Computed values

Task: estimate the PBE0-D3(BJ)//ωB97X-D3(BJ) result for the gas-phase dissociative ionization e⁻ + SnCl2(OEt) → SnCl(OEt) + Cl⁺ + 2 e⁻ (remark: not checked against measurements).
Answer: thermochemical threshold at 0 K 14.87 eV

Q: What does PBEsol ΔSCF on r2SCAN+rVV10 geometries give for a Cl atom (bonded to 3 Co of the surface) of reacted AlMe2Cl (split into CH3Al (on Co), CH3 (on Co) and Cl (on Co)) on uncovered (0001) face of cobalt (surface coverage 1.19 nm⁻²) (remark: its lab check passed, but had no case like this; other products may be lower)?
A: The binding energy of the Cl 2p3/2 photoemission line (zero at the Fermi level, calibrated using one measured line) is 198.77 eV.

Q: What does LAK + Boltzmann transport with a constant mean free path give for Rh₂Lu Laves phase (r²SCAN geometry) (remark: not checked against measurements)?
A: The [ρ(B) − ρ(0)]/ρ(0) (orbital, B ⊥ J, mean of three axes, Bλ = 100 T nm) is 2.6 %, the [ρ(B) − ρ(0)]/ρ(0) (orbital, B ⊥ J, mean of three axes, Bλ = 1000 T nm) is 62 %, the orbital Δρ/ρ (B ∥ I, three-axis average, Bℓ = 100 T nm) is 0.86 % and the orbital Δρ/ρ (B ∥ I, three-axis average, Bℓ = 1000 T nm) is 14 %.

Task: estimate the r2SCAN with semicore states result for a Ga atom (bonded to 5 O at 1.87 to 2.01 Å) (the lower in coupling of 2 such) in Ga₂O₃ in the amorphous phase (melt-quench model no. 2, without defects) (remark: such values missed their lab check; a learned potential made the glass).
Answer: quadrupole interaction constant C_Q of the ⁷¹Ga nucleus 21.7 MHz

Task: estimate the HSE06-D3(BJ)//r2SCAN+rVV10 with a CCSD(T) cluster correction result for the etch step (*Si)GeH2(OH) → *SiH + GeH(OH)(g) (GeH(OH) leaving) on (111) surface of silicon with every outermost atom terminated by a single hydrogen atom (lateral cell size: 1.15 nm²) (remark: not checked against measurements).
Answer: reaction energy (to the adsorbed products, before desorption) 1.11 eV

Task: estimate the r2SCAN + one-dimensional multiphonon theory with HSE06 coupling result for Be(C) in 4H-SiC (at the k site of the C sublattice, magnetization 2 μB (charge state +2) and 3 μB (charge state +1), metastable geometry in charge state +2) (remark: it has rearranged away from the named sites; one charge is never the lowest (negative U); one vibration describes it poorly; the carrier moves to other atoms on the way, and a lower barrier may exist; the carrier changes its orbital on the way; other routes probably dominate; such values missed their lab check badly, and real capture can be far faster).
Answer: direct non-radiative multiphonon capture cross-section for electrons at 300 K, defect initially in charge state +2 4.7e-21 cm²

Q: What does r2SCAN+rVV10//rev-vdW-DF2 give for loss of one H atom from adsorbed RuH(PF₃)₃ to the surface, forming Ru(PF₃)₃* and H*, on Al-terminated RuAl(100) (remark: the same calculation in rev-vdW-DF2 missed its lab check)?
A: The E_a from the adsorbed reactant is 0.67 eV.

Task: estimate the harmonic transition-state theory on r2SCAN+rVV10//rev-vdW-DF2 result for the reaction Ru(CH3C(O)CC(CH3)O)* → Ru* + CH3C(O)CC(CH3)O* on Ru/Si-terminated CsCl-type RuSi(110) (remark: the same calculation in rev-vdW-DF2 missed its lab check on barriers; the saddle has no imaginary mode on a rigid slab).
Answer: log10 k_f(200 °C) in s⁻¹ 4.9, log10 k_f(300 °C) in s⁻¹ 6.2, log10 k_f(400 °C) in s⁻¹ 7.1 and log10 of the site-normalized backward rate constant in s⁻¹ at unit coverages, 300 °C 10.7